Task: estimate the r2SCAN with HSE06 band edges result for interstitial Cr in monoclinic ZrO2 (space group P21/c) (in the growth that favours it most, with chemical potentials relative to the elements of 0 eV for Cr) (remark: a lower state may be missing; an unsure finite-size correction; not checked against measurements).
Answer: formation energy with Fermi level at valence band top (charge +5) -8.48 eV, formation energy with Fermi level at valence band top (charge +4) -8.07 eV and formation energy with Fermi level at valence band top (charge +3) -6.95 eV

Q: What does r2SCAN with HSE06 band edges give for Gd on Zr's site in ZrSiO4 (space group I41/amd) (in the growth that favours it most, with chemical potentials relative to the elements of -8.32 eV for Gd and -9.29 eV for Zr) (remark: the guest's 4f shell is frozen; not checked against measurements)?
A: The formation energy with Fermi level at valence band top (charge +1) is 2.56 eV, the formation energy with Fermi level at valence band top (charge -1) is 3.12 eV and the formation energy with Fermi level in mid gap is -0.10 eV.

Q: What does r2SCAN with HSE06 band edges give for C at the La position (CLa) in hexagonal lanthanum oxide (space group P-3m1) (under the most favourable growth conditions for the dopant, Δμ_C = 0 eV and Δμ_La = -4.71 eV relative to the elemental phases) (remark: not checked against measurements)?
A: The formation energy with Fermi level at valence band top (charge +1) is -0.05 eV, the formation energy with Fermi level at valence band top (charge -1) is 7.77 eV and the formation energy with Fermi level in mid gap is 2.60 eV.

Task: estimate the HSE06 hybrid DFT result for P at the O position (PO) in ferroelectric lithium tantalate (space group R3c) (using elemental reference phases for the atomic chemical potentials) (remark: not checked against measurements).
Answer: formation energy with Fermi level at valence band top (charge +5) -10.79 eV, formation energy with Fermi level at valence band top (charge +3) -4.50 eV and formation energy with Fermi level at valence band top (charge -1) 11.66 eV

Q: What does r2SCAN with HSE06 band edges give for Re at the Si position (ReSi) in zinc-blende Ge0.5Si0.5 (under the most favourable growth conditions for the dopant, Δμ_Re = -1.16 eV and Δμ_Si = 0 eV relative to the elemental phases) (remark: not checked against measurements)?
A: The formation energy with Fermi level at valence band top (charge +1) is 4.32 eV, the formation energy with Fermi level at valence band top (charge 0) is 4.44 eV, the formation energy with Fermi level at valence band top (charge -1) is 4.85 eV, the formation energy with Fermi level at valence band top (charge -2) is 6.31 eV and the formation energy with Fermi level in mid gap is 4.30 eV.

Task: estimate the r2SCAN+rVV10 with HSE06 band edges result for interstitial Cl in zinc-blende InP (space group F-43m) (in the growth that favours it most, with chemical potentials relative to the elements of -1.71 eV for Cl) (remark: a lower state may be missing; not checked against measurements).
Answer: formation energy with Fermi level at valence band top (charge +1) 2.00 eV, formation energy with Fermi level at valence band top (charge -1) 4.03 eV and formation energy with Fermi level in mid gap 2.70 eV

Task: estimate the r2SCAN+rVV10 with HSE06 band edges result for La at the Mo position (LaMo) in 3R-molybdenum disulfide (space group R3m) (under the most favourable growth conditions for the dopant, Δμ_La = -5.71 eV and Δμ_Mo = -2.15 eV relative to the elemental phases) (remark: not checked against measurements).
Answer: formation energy with Fermi level at valence band top (charge -1) 6.38 eV, formation energy with Fermi level at valence band top (charge -2) 7.14 eV, formation energy with Fermi level at valence band top (charge -3) 8.37 eV and formation energy with Fermi level in mid gap 5.66 eV

Q: What does r2SCAN+rVV10 with HSE06 band edges give for a Ti interstitial (Ti_i) in ZB indium arsenide (best-case growth conditions for incorporation, μ_Ti = -1.46 eV with the elemental standard state as zero) (remark: a lower state may be missing; not checked against measurements)?
A: The formation energy with Fermi level at valence band top (charge +3) is 1.15 eV, the formation energy with Fermi level at valence band top (charge +2) is 1.48 eV and the formation energy with Fermi level in mid gap is 1.79 eV.

Q: What does r2SCAN with HSE06 band edges give for a Cl interstitial (Cl_i) in magnesium aluminate spinel (space group Fd-3m) (best-case growth conditions for incorporation, μ_Cl = -1.2 eV with the elemental standard state as zero) (remark: a lower state may be missing; not converged with the cell's size; the guest may have taken a host atom's site; not checked against measurements)?
A: The formation energy with Fermi level at valence band top (charge 0) is 7.52 eV, the formation energy with Fermi level at valence band top (charge -1) is 11.32 eV and the formation energy with Fermi level in mid gap is 7.52 eV.

Q: What does r2SCAN with HSE06 band edges give for Sb at the In position (SbIn) in wurtzite indium nitride (space group P6_3mc) (μ_Sb − μ_Sb(elemental) = -0.5 eV, μ_In − μ_In(elemental) = 0 eV) (remark: an unsure finite-size correction; not checked against measurements)?
A: The formation energy with Fermi level at valence band top (charge +2) is -1.12 eV and the formation energy with Fermi level in mid gap is -0.44 eV.

Q: What does HSE06 hybrid DFT give for a F interstitial (F_i) in triclinic ordered Hf0.5Zr0.5O2 (space group P-1) (atomically ordered alloy, each species in equilibrium with its pure elemental phase) (remark: a lower state may be missing; the guest may have taken a host atom's site; not checked against measurements)?
A: The formation energy with Fermi level at valence band top (charge +1) is -2.26 eV.

Q: What does r2SCAN with HSE06 band edges give for As at the N position (AsN) in wurtzite gallium nitride (under the most favourable growth conditions for the dopant, Δμ_As = -0.9 eV and Δμ_N = -1.3 eV relative to the elemental phases) (remark: not converged with the cell's size; not checked against measurements)?
A: The formation energy with Fermi level at valence band top (charge +2) is 2.35 eV, the formation energy with Fermi level at valence band top (charge +1) is 2.44 eV, the formation energy with Fermi level at valence band top (charge 0) is 3.24 eV and the formation energy with Fermi level in mid gap is 3.24 eV.

Task: estimate the r2SCAN with HSE06 band edges result for La at the Si position (LaSi) in zircon-type hafnium silicate (under the most favourable growth conditions for the dopant, Δμ_La = -8.22 eV and Δμ_Si = -7.1 eV relative to the elemental phases) (remark: not converged with the cell's size; not checked against measurements).
Answer: formation energy with Fermi level at valence band top (charge +2) 4.41 eV, formation energy with Fermi level at valence band top (charge +1) 5.11 eV, formation energy with Fermi level at valence band top (charge -1) 9.27 eV and formation energy with Fermi level in mid gap 5.65 eV

Task: estimate the HSE06 hybrid DFT result for Bi at the Si position (BiSi) in sinoite (disilicon dinitride oxide) (using elemental reference phases for the atomic chemical potentials) (remark: not checked against measurements).
Answer: formation energy with Fermi level at valence band top (charge -4) 28.06 eV

Task: estimate the HSE06 hybrid DFT result for Ni at the Li position (NiLi) in ferroelectric lithium niobate (space group R3c) (using elemental reference phases for the atomic chemical potentials) (remark: a hybrid suits this metal reservoir poorly; not checked against measurements).
Answer: formation energy with Fermi level at valence band top (charge -1) 7.63 eV

Task: estimate the r2SCAN with HSE06 band edges result for an Ag interstitial (Ag_i) in C-type yttrium oxide (best-case growth conditions for incorporation, μ_Ag = 0 eV with the elemental standard state as zero) (remark: a lower state may be missing; not checked against measurements).
Answer: formation energy with Fermi level at valence band top (charge +2) -0.40 eV, formation energy with Fermi level at valence band top (charge +1) 0.64 eV and formation energy with Fermi level in mid gap 3.46 eV

Q: What does r2SCAN with HSE06 band edges give for Mo on Be's site in wurtzite BeO (space group P63mc) (in the growth that favours it most, with chemical potentials relative to the elements of 0 eV for Mo and -2.78 eV for Be) (remark: an unsure finite-size correction; not checked against measurements)?
A: The formation energy with Fermi level at valence band top (charge +4) is -4.77 eV, the formation energy with Fermi level at valence band top (charge +3) is -4.09 eV, the formation energy with Fermi level at valence band top (charge +2) is -2.62 eV and the formation energy with Fermi level at valence band top (charge -3) is 30.85 eV.

Task: estimate the r2SCAN with HSE06 band edges result for interstitial F in Ta3N5 (space group Cmcm) (with chemical potentials relative to the elements of -3.83 eV for F) (remark: a lower state may be missing; not checked against measurements).
Answer: formation energy with Fermi level at valence band top (charge +2) -0.10 eV and formation energy with Fermi level at valence band top (charge -1) 3.04 eV

Task: estimate the r2SCAN+rVV10 with HSE06 band edges result for Sn at the B position (SnB) in h-boron nitride (space group P6_3/mmc) (under the most favourable growth conditions for the dopant, Δμ_Sn = 0 eV and Δμ_B = -1.77 eV relative to the elemental phases) (remark: not converged with the cell's size; not checked against measurements).
Answer: formation energy with Fermi level at valence band top (charge +1) 3.55 eV, formation energy with Fermi level at valence band top (charge 0) 5.78 eV, formation energy with Fermi level at valence band top (charge -1) 8.50 eV and formation energy with Fermi level in mid gap 5.74 eV

Q: What does r2SCAN with HSE06 band edges give for Ni at the Al position (NiAl) in zinc-blende aluminum phosphide (space group F-43m) (under the most favourable growth conditions for the dopant, Δμ_Ni = -0.66 eV and Δμ_Al = -1.19 eV relative to the elemental phases) (remark: not checked against measurements)?
A: The formation energy with Fermi level at valence band top (charge 0) is 1.93 eV, the formation energy with Fermi level at valence band top (charge -1) is 3.08 eV, the formation energy with Fermi level at valence band top (charge -2) is 5.40 eV and the formation energy with Fermi level in mid gap is 1.93 eV.

Q: What does r2SCAN with HSE06 band edges give for La at the Y position (LaY) in YAG (YAG) (under the most favourable growth conditions for the dopant, Δμ_La = -8.14 eV and Δμ_Y = -8.43 eV relative to the elemental phases) (remark: the defect may not keep this charge in a larger cell; not checked against measurements)?
A: The formation energy with Fermi level at valence band top (charge -2) is 13.99 eV.

Task: estimate the r2SCAN with HSE06 band edges + a polaron self-interaction correction result for Cu at the Al position (CuAl) in zinc-blende aluminum arsenide (space group F-43m) (under the most favourable growth conditions for the dopant, Δμ_Cu = 0 eV and Δμ_Al = -1.24 eV relative to the elemental phases) (remark: not checked against measurements).
Answer: formation energy with Fermi level at valence band top (charge -1) 2.11 eV and formation energy with Fermi level in mid gap 1.07 eV

Task: estimate the r2SCAN with HSE06 band edges + a polaron self-interaction correction result for W at the Ti position (WTi) in tetragonal perovskite barium titanate (under the most favourable growth conditions for the dopant, Δμ_W = 0 eV and Δμ_Ti = -3.43 eV relative to the elemental phases) (remark: the perfect host is probably unstable at 0 K; not checked against measurements).
Answer: formation energy with Fermi level at valence band top (charge +1) -2.73 eV

Task: estimate the r2SCAN with HSE06 band edges result for Gd on Si's site in α-quartz SiO2 (space group P3221) (in the growth that favours it most, with chemical potentials relative to the elements of -8.32 eV for Gd and -6.86 eV for Si) (remark: not converged with the cell's size; an unsure finite-size correction; the guest's 4f shell is frozen; not checked against measurements).
Answer: formation energy with Fermi level at valence band top (charge +3) 2.72 eV and formation energy with Fermi level at valence band top (charge +2) 2.90 eV